First-principles data

1. oxygen interstitial near the heterointerface of an amorphous HfO₂ film on amorphous In₃GaZn₂O₈, 1.8 Å into the amorphous In3GaZn2O8 from interface 1, bonded to 1 Hf + 1 In + 1 O at charge +2, bonded to 2 Hf + 1 Zn at charge -2: HSE06 (remark: one site in one model; its depth differs with its charge) net spin magnetic moment in charge state -1 1 μB, shortest bond distance from the O atom, to a neighbouring Zn, charge state -1 2.086 angstrom, q_IAO(O), charge state -1 -0.65 e, Hirshfeld spin population of the most spin-polarized atom, O, charge state -1 0.79 μB
2. gaseous InClBr2, name: dibromochloroindium: ωB97X-D3(BJ) zero-point energy E_ZP 0.074 eV
3. gaseous PbMe4, name: tetramethyllead: B2GP-PLYP-D3(BJ)//ωB97X-D3(BJ) (remark: not checked against measurements) vertical ionisation energy (VIE) 8.97 eV, AIE 8.05 eV
4. tetragonal Al₃Nb (niobium trialuminide) [I4/mmm], chlorine interstitial, D0₂₂ phase: RPBE (remark: not checked against measurements; may not be converged with the cell's size) E_f − E_f,min for Cl sites, Al-rich limit bounded by zero native defect formation energy 4.46 eV, E_f − E_f,min for Cl sites, Nb-rich limit bounded by zero native defect formation energy 2.58 eV, ΔE_f relative to the most stable Cl site (midpoint chemical potentials) 3.03 eV